Computed values

B2H6 on Si(111) terminated by one H atom per surface Si atom, molecularly adsorbed at 0.87 per nm² | rev-vdW-DF2//r2SCAN+rVV10 (remark: not checked against measurements) | adsorption energy, negative when adsorption is favourable -0.18 eV
CF adsorbed on hydroxylated α-Al2O3(0001), with 15.3 bridging OH per nm², coverage 0.73 per nm², intact | ωB97M-V//r2SCAN+rVV10 (remark: not checked against measurements) | adsorption energy, negative when adsorption is favourable -0.80 eV
F(ads) on Ru(0001) | optB88-vdW//rev-vdW-DF2 (remark: the same calculation in rev-vdW-DF2 missed its lab check) | surface binding energy of the adsorbate, Eb (negative if bound) -4.25 eV | formation energy relative to HF(g) and H2(g) -0.46 eV
H2O precursor or reactant on an unpassivated β-Ga2O3(010) surface, molecularly adsorbed at 0.73 per nm² | RPA@PBEsol//r2SCAN+rVV10 (remark: the surface is metastable, as it has a lower form) | adsorption energy, negative when adsorption is favourable -1.51 eV